WC predicts that HfZrNb2O8 (Pm, No. 6) has a density of states within about 0.4 eV of the Fermi energy of 0.403 states/eV per atom.